Simulation summary

## RbNbOI4 in C2
rev-vdW-DF2 results
volume per atom: 33.7 A^3/atom

## La3O2NSe in R3m
r2SCAN, for one domain at 0 K results
magnitude of d33 along [001]: 1.5 pC/N

## Li2BeSi in R3m
r2SCAN results
E_form: -0.18 eV atom⁻¹

## FrMgF3 in Pm-3m
HSE06 results
E_form: -3.19 eV atom⁻¹

## RbSbTe2 in Fd-3m
r2SCAN, of the electrons alone results
optical anisotropy Δn: 0.000
index of refraction: 3.437

## SrYS2 in P63/mmc
r2SCAN results
volume per atom: 24.0 A^3/atom

## YMg5 in P6/mmm, element: Y
PET-MAD, harmonic, on a structure that the potential relaxed and DFT didn't results
MLIP-predicted lowest ω_opt(Γ) (< 0 if imaginary): -51 cm-1
highest Γ-point phonon frequency without LO-TO splitting (machine-learning potential): 352 cm-1
minimum phonon frequency over cell-doubling q-points with a machine-learned interatomic potential (negative values denote imaginary frequencies): -46 cm-1
largest imaginary phonon frequency from a machine-learning potential (given as negative, 0 if none): -51 cm-1
phonon ω_max (MLIP): 376 cm-1

## 2H-tungsten disulfide
HSE06 results
calculated E_gap: 1.57 eV
experiment: band gap 1.4 eV (indirect, bulk)

## PdPtS3 in P21/m
a learned potential, on a structure that the potential relaxed and DFT didn't results
MLIP-relaxed volume (no DFT relaxation): 18.20 A^3/atom
ΔEf with both energy and relaxation from an ML potential instead of DFT: -0.251 eV atom⁻¹
ΔE_MLIP vs. competing phases (MLIP-relaxed, not DFT-relaxed): 161 meV per atom

## Ba2HfNbN4 in P4mm
r2SCAN results
magnetic moment: 0.00 μ_B/atom

## BaIn in Cmcm
PBEsol with the coupling to phonons results
electronic heat capacity coefficient γel: 1.81 mJ/(mol K²)

## Ba2ZnMoO6 in P4/mmm
HSE06 results
volume per atom: 13.7 A^3/atom

## Yb3AuIn3Ge2 in P-62m
PBEsol, Reuss's bound at 300 K results
Reuss lower bound on the bulk modulus at room temperature from GGA-PBEsol: 62 GPa

## NaBePO4 in P21/c
r2SCAN+rVV10 results
density: 2.71 g/cm3
E_compound − E_competing phases: 32 meV per atom
cohesive energy per atom: 5.53 eV atom⁻¹
experiment: NaBePO4 (beryllonite, P21/c): density 2.85 g/cm³ (from specific gravity)

## Mg2SnCl6 in P-31m
r2SCAN+rVV10 results
volume per atom: 24.9 A^3/atom

## Sr7Ti9P4O16 in I4mm
r2SCAN results
volume per atom: 14.3 A^3/atom